When a freestanding ZrO2 membrane with (111) faces and 6 cation layers, derived from the monoclinic P21/c polymorph (unpassivated, 49 Å² cell containing 2 Y_Zr and 1 oxygen vacancy, dopants in the first cation layer at the surface) is calculated with PBEsol on r2SCAN+rVV10 geometries (remark: not checked against measurements), the dopant formation energy with bixbyite Y2O3 as source and monoclinic ZrO2 as sink is -0.158 eV per Y and the vacuum-level offset of the doped film minus that of the undoped film (dopant-side face relative to the opposite face) is -0.27 eV.
We ran LDA on r2SCAN+rVV10 geometries on a free-standing (111) slab of polar orthorhombic (Pca21) HfO2 with 6 cation layers (bulk polarization along c, 1×2 supercell (90 Å²) containing 2 Y in place of Hf in the central layers and 1 O vacancy, with 2 OH⁻ bound to the positive termination and as many H⁺ to the negative) (remark: not checked against measurements) and found that its dopant formation energy with bixbyite Y2O3 as source and monoclinic HfO2 as sink is 0.470 eV per Y.